Calculated properties

Compound	Space group	Case	Method	Remark	Result
Ga2 Hf5 Ir1	Fmmm	substitutional Zr on the Hf site (Zr_Hf) (6-fold site), 1 in every 20 substituted	GGA-PBEsol	-	substitution energy -0.1 eV
C2 Mo3 W1	P2	neutral Mo self-interstitial (Mo_i), relative to the pure elements, supercell of 24 atoms	GGA-PBEsol	-	formation energy 6.3 eV
CaIn3	P63/mmc	Sc substituting for Ca, 1 in 6	OFR2	-	density of states N(E) averaged over approximately EF ± 0.4 eV 0.496 states/eV per atom
Ba2 Ca1 O6 U1 (0 1 0) surface	P2_1/c	12.2 Å thick	HSE	-	calculated lowest direct band-gap energy E_dir 3.416 eV
As3 Ca2 Pd6 (10-10) surface	P-62m	12.6 Å thick	rev-vdW-DF2	-	density of states N(E) averaged over approximately EF ± 0.2 eV 0.367 states/eV per atom
Al1 Pd2 Zr3	P4/mmm	substitutional Y on the Zr site (Y_Zr) (next to 4 Al, 4 Pd and 4 Zr), 1 in every 12 substituted	vdW-DF3-opt2	doubtful: it includes the strain energy of another functional's geometry	substitution energy 0.2 eV
Mn1 Ni2 S6	C2/m	freestanding sheet, layer number N = 1	PBEsol+DMFT	-	highest long-lived on-site d-electron moment in the paramagnetic (PM) phase 3.106 μ_B; instantaneous d-shell moment (maximum over sites) 3.350 μ_B
Au2 Bi1 Sr2	Cmmm	-	GGA-PBEsol	without LO-TO splitting	maximum zone-center phonon frequency (no LO-TO splitting) 128 1/cm